## Ba2Cu3BiO6 [P4/mmm]
PBEsol results
density of states within about 0.4 eV of the Fermi level: 0.439 states/eV per atom

## Mg4Pd5Bi4 [R3m]
optB86b-vdW results
density of states within about 0.4 eV of the Fermi level: 0.356 states/eV per atom

## Ta-W-Mo compound Ta2W4Mo [#166], neutral vacancy on the tungsten sublattice (next to 3 Mo, 4 Ta and 7 W), supercell size: 28 atoms
PBEsol results
density of states within about 0.4 eV of the Fermi level: 0.551 states/eV per atom

## Ge2Si3C2 [Cm], neutral C vacancy (site 2 of 4), 42-atom cell
HSE06 results
density of states within about 0.4 eV of the Fermi level: 0.101 states/eV per atom

## CoNi7Si2Ge2 [#6]
TM results
density of states within about 0.4 eV of the Fermi level: 0.461 states/eV per atom

## La5Ru2 [P-1], Au substituting for Ru, 1 in 8
HSE06 results
density of states within about 0.4 eV of the Fermi level: 0.783 states/eV per atom

## Sc4GeC2Bi [#187]
PBEsol results
density of states within about 0.4 eV of the Fermi level: 0.306 states/eV per atom

## B6N3P2As [#156], neutral phosphorus antisite on the boron site (site 5 of 6), supercell size: 48 atoms
MN12-SX results
density of states within about 0.4 eV of the Fermi level: 0.077 states/eV per atom

## Ag-Cu compound AgCu9 [#65], neutral vacancy on the silver sublattice, supercell size: 50 atoms
HSE06 results
density of states within about 0.4 eV of the Fermi level: 0.206 states/eV per atom

## Y3Ge4 (yttrium germanide) [#63]
SG4 results
density of states within about 0.4 eV of the Fermi level: 0.342 states/eV per atom

## Pd7ZnSb2As2 [#12]
r2SCAN results
density of states within about 0.4 eV of the Fermi level: 0.430 states/eV per atom

## Y-Pd-Au-In compound YPdAuIn [#216]
r2SCAN results
density of states within about 0.4 eV of the Fermi level: 0.467 states/eV per atom

## Zr2V3Al [R-3m], neutral V vacancy, 24-atom cell
HSEsol results
density of states within about 0.4 eV of the Fermi level: 0.942 states/eV per atom

## ordered Hf1.5Zr0.5C [#166], substitutional niobium on the hafnium site, site fraction 1/12
PBEsol results
density of states within about 0.4 eV of the Fermi level: 0.538 states/eV per atom

## V-W-Rh-Pt compound VWRhPt [#47], substitutional nickel on the platinum site, site fraction 1/8
r2SCAN results
density of states within about 0.4 eV of the Fermi level: 0.611 states/eV per atom

## Pd-Ga compound PdGa5 [#140]
LDA results
remark: doubtful
density of states within about 0.4 eV of the Fermi level: 0.256 states/eV per atom

## Ru-Cu-Al compound Ru3CuAl8 [#71]
HISS results
density of states within about 0.4 eV of the Fermi level: 0.167 states/eV per atom

## Mg-Ti-Pd compound MgTi2Pd9 [#123], neutral vacancy on the palladium sublattice (site 1 of 4), supercell size: 48 atoms
HSEsol results
density of states within about 0.4 eV of the Fermi level: 0.331 states/eV per atom

## AlB2NSb2 [#8]
HSE06 results
remark: doubtful: the average over energy may be far from the value at the Fermi level itself, and can even change the other way
density of states within about 0.4 eV of the Fermi level: 0.037 states/eV per atom

## In3Te4 (indium telluride) [#166], substitutional zinc on the indium site (site 1 of 2), site fraction 1/12
optB88-vdW results
remark: doubtful
density of states within about 0.4 eV of the Fermi level: 0.268 states/eV per atom

## Zr-Cu-Ga compound ZrCuGa [#62]
GAM results
density of states within about 0.4 eV of the Fermi level: 0.711 states/eV per atom

## Y6Ge2SnSe3 [P-1], Sb substituting for Ge, 1 in 6
r2SCAN results
density of states within about 0.4 eV of the Fermi level: 0.187 states/eV per atom

## 1T-niobium diselenide [#164]
HSE06+D3(BJ) results
density of states within about 0.4 eV of the Fermi level: 0.413 states/eV per atom

## TaPt12In3 [P4/mmm], Zn substituting for In (site 1 of 2), 1 in 6
PBEsol results
density of states within about 0.4 eV of the Fermi level: 0.527 states/eV per atom